Calculations on wz-Al₀.₇₅Sc₀.₂₅N with a cation-site Y concentration of 8.33% ((0001) film at -2% biaxial strain, one quasi-random Al32Sc12Y4N48 cell) with r2SCAN+rVV10 (remark: not checked against measurements) yield a longitudinal sound speed along c at open circuit of 8.99 km/s.